Calculated properties

PBEsol predicts that the (10-11) surface of Na3Bi (P-3c1) (10.3 Å film) has an ionization potential of 3.31 eV. MACE-MPA-0 (machine-learned potential) predicts that CrMo2VN4 (P3m1, trigonal) has a mean atomic volume of 9.3 Å^3/atom. r2SCAN predicts that a (110)-oriented ZnAu2Ni surface (P4mm, tetragonal) (thickness t = 6.0 Å) has a vacuum work function of 4.94 eV. HSE06 predicts that magnesium on the zinc site in ZnHg2CdTe4 (P-42m, tetragonal) (1 out of 4) has a calculated largest energy gap near the Fermi level of 0.928 eV and a calculated energy gap between occupied and unoccupied states of 0.928 eV. r2SCAN+rVV10 gives oxygen on the phosphorus site (site 3 of 3) in Al3Ga4P7 (R3, rhombohedral) (1 out of 21) (remark: doubtful) a total magnetization of the cell of 0.250 μB and a maximum spin magnetic moment on a single atom of 0.010 μB. PBEsol predicts that a (100)-oriented Co2DySi2 surface (I4/mmm, tetragonal) (thickness t = 7.7 Å) has a vacuum work function of 4.21 eV. r2SCAN+rVV10 gives a (10-10)-oriented CuBaO2 surface (P3121, trigonal) (thickness t = 6.5 Å) a surface formation energy of 0.89 J m⁻². r2SCAN+D3(BJ) predicts that a nanosheet of tetragonal H4NI (2-layer slab) has an ionization potential of 6.94 eV. r2SCAN gives D023 MgAg3 (I4/mmm) a unit-cell parameter a of 4.140 Å, a unit-cell edge length c of 16.27 Å, a calculated density of 8.287 g cm⁻³, a mean nearest-neighbour distance of 2.887 Å and a min. internuclear distance of 2.886 Å. PBEsol predicts that lithium on the gold site in AuPd2Pt (C2/m, monoclinic) (1 out of 9) has a substitution energy of -1.29 eV. PET-OMat-S (machine-learned potential) predicts that NiPt2Co6 (C2/m, monoclinic) has a bulk modulus K of 162 GPa. v2-sregTM gives arsenic on the tin site in SnNbTi2 (Fm-3m, cubic) (1 out of 8) a near-Fermi-level density of states (DOS, window half-width ≈ 0.4 eV) of 0.740 states/eV per atom. r2SCAN+rVV10 predicts that a neutral titanium antisite on the molybdenum site (site 2 of 2) in Mo3TiTe8 (Cm, monoclinic) (supercell of 24 atoms) has an average outward displacement of the defect's nearest neighbors of 0.026 Å and a largest displacement of a host atom of 0.086 Å. HISS predicts that Zn2HgMg2Te5 (Imm2, orthorhombic) has an average electron effective mass of 0.15 m_e. PBEsol predicts that Ag substituting for Pd in Na2PdH4 (I4/mmm) (1 in 4) has a substitution energy of 2.21 eV. r2SCAN+rVV10 gives molybdenum on the chromium site in NiCrCaAs2 (I-4m2, tetragonal) (1 out of 5) (remark: doubtful) a near-Fermi-level density of states (DOS, window half-width ≈ 0.4 eV) of 0.393 states/eV per atom, a spin polarization around the Fermi energy of 61.57 %, a total magnetization of the cell of 10 μB and a maximum spin magnetic moment on a single atom of 2.898 μB.